- a-Si:H (23 at.% H, 2.068 g/cm3): r2SCAN with HSE06's shift (remark: a learned potential made the glass; this method failed a lab check: refractive index) refractive index at 633 nm 3.670
- a-InZnGeOx (In:Zn:Ge = 36:36:28): r2SCAN with HSE06's shift (remark: a learned potential made the glass) refractive index at 633 nm 1.995
- a-SnInGeOx (Sn:In:Ge = 48:38:14): r2SCAN with HSE06's shift (remark: a learned potential made the glass) refractive index at 633 nm 2.041
- a-In-Sn-O (cation ratio In:Sn = 54:46): r2SCAN with HSE06's shift (remark: a learned potential made the glass) refractive index at 633 nm 2.112
- amorphous Si41H32C27 at 2.045 g/cm³: r2SCAN with HSE06's shift (remark: a learned potential made the glass; this method failed a lab check: refractive index) refractive index at 633 nm 2.466
- a-ZnGaSnInOx (Zn:Ga:Sn:In = 33:31:24:12): r2SCAN with HSE06's shift (remark: a learned potential made the glass) refractive index at 633 nm 2.031
- amorphous Zn40In34Sn26 oxide: r2SCAN with HSE06's shift (remark: a learned potential made the glass) refractive index at 633 nm 2.101
- a-GaZnInSnOx (Ga:Zn:In:Sn = 66:18:8:8): r2SCAN with HSE06's shift (remark: a learned potential made the glass) refractive index at 633 nm 1.949